DFT results

According to r2SCAN, substitutional carbon on the zinc site in MgZn7Se8 in F-43m, cubic (ordered alloy, 24g, Se×4 at 2.46 Å on average) has a Bader charge of the C atom (defect charge +2) of -0.39 e, a Bader charge of the C atom (defect charge +1) of -0.42 e, a Bader charge of the C atom (defect charge 0) of -0.15 e and a Bader charge of the C atom (defect charge -1) of -0.59 e. At the r2SCAN level, C on Al's site in Ga7AlAs8 in F-43m (an ordered alloy) shows a Bader charge of the C atom (defect charge +1) of -0.82 e, a Bader charge of the C atom (defect charge 0) of -0.74 e and a Bader charge of the C atom (defect charge -1) of -0.93 e.